{"compound": "alpha-quartz SiO2", "system": "Fe(i) center, net spin 3 μB at charge -1 and 2 μB at charge -2, in a metastable form at charge -1", "method": "HISS", "remark": "this method missed its lab check", "(-/2-) thermodynamic transition level above the valence band edge [eV]": 7.46, "(-/2-) thermodynamic transition level below the conduction band edge [eV]": 1.52}